| crystal | system | functional | remark | E$_{mix}$ (reference: HfS$_{2}$ and HfSe$_{2}$ sheets of the same type) [meV per atom] |
|---|---|---|---|---|
| Hf$_{3}$SeS$_{5}$ | free-standing 2D crystal | DFT (PBE) | doubtful: the cell and its end members may not have kept one structure | -0.116 |
| Hf$_{3}$Se$_{5}$S | free-standing 2D crystal | revPBE | doubtful: it includes the strain energy of another functional's geometry | -0.807 |
| Hf2SeS3 | sheet | DFT (PBE) | - | 0.249 |